Computed values

Crystal  Symmetry  Case  Theory  Remark  Result
orthorhombic FeIrPtTi  Pmmm, No. 47  -  r²SCAN+SOC  -  density of states N(E) averaged over approximately EF ± 0.2 eV 0.532 states/eV per atom; maximum local spin moment 2.952 μ_B; max. abs. orbital moment on a single atom 0.066 μ_B
trigonal AlCo₂Ge₂  P-3m1, No. 164  -2% isotropic strain within the (0001) plane  SCAN  -  density of states N(E) averaged over approximately EF ± 0.2 eV 0.347 states/eV per atom
monoclinic AlIn₂S₂Se₂  C2/m, No. 12  -  AM05  -  density of states N(E) averaged over approximately EF ± 0.2 eV 0.228 states/eV per atom
rhombohedral Ga₄InN₄Sb  R3m, No. 160  -  vdW-DF3-opt2  doubtful  density of states N(E) averaged over approximately EF ± 0.2 eV 0.148 states/eV per atom
orthorhombic AlSr  Cmcm, No. 63  -  HSE  -  density of states N(E) averaged over approximately EF ± 0.2 eV 0.607 states/eV per atom; Fermi velocity averaged over the Fermi surface 4.471 10⁵ m/s
monoclinic HfRh₄Ta₃  Cm, No. 8  -  GGA-PBEsol  -  density of states N(E) averaged over approximately EF ± 0.2 eV 0.780 states/eV per atom
tetragonal CaIn₂La₄N₂Sr  I4/mmm, No. 139  -  r²SCAN  -  density of states N(E) averaged over approximately EF ± 0.2 eV 0.406 states/eV per atom
rhombohedral InSe₂Y  R-3m, No. 166  in the ScInSe₂ lattice  GGA-PBEsol  -  density of states N(E) averaged over approximately EF ± 0.2 eV 0.092 states/eV per atom
trigonal BaMgPd₂Zn₂  P-3m1, No. 164  -  GAM  -  density of states N(E) averaged over approximately EF ± 0.2 eV 0.478 states/eV per atom
hexagonal LaPdSi  P-6m2, No. 187  uniaxial strain ε = +1.2% along [1-100]  LDA (VWN)  -  density of states N(E) averaged over approximately EF ± 0.2 eV 0.799 states/eV per atom; Fermi velocity averaged over the Fermi surface 3.602 10⁵ m/s
tetragonal As₂Cu₂K  I4/mmm, No. 139  -  LDA  -  density of states N(E) averaged over approximately EF ± 0.2 eV 0.300 states/eV per atom
cubic trichromium silicide  Pm-3n, No. 223  -2.4% isotropic strain within the (001) plane  LDA  -  density of states N(E) averaged over approximately EF ± 0.2 eV 0.643 states/eV per atom
BaPtAuGe2  I-4m2  -  optPBE-vdW  -  density of states N(E) averaged over approximately EF ± 0.2 eV 0.585 states/eV per atom
tetragonal MgPd₆Sr  P4/mmm, No. 123  -  r²SCAN  -  density of states N(E) averaged over approximately EF ± 0.2 eV 0.833 states/eV per atom
orthorhombic Al₅Ru  Pmmm, No. 47  -  SCAN  -  density of states N(E) averaged over approximately EF ± 0.2 eV 0.385 states/eV per atom
tetragonal Pt₂RhSc  P4/mmm, No. 123  uniaxial strain ε = +2% along [100]  LDA  -  density of states N(E) averaged over approximately EF ± 0.2 eV 0.872 states/eV per atom; Fermi velocity averaged over the Fermi surface 4.085 10⁵ m/s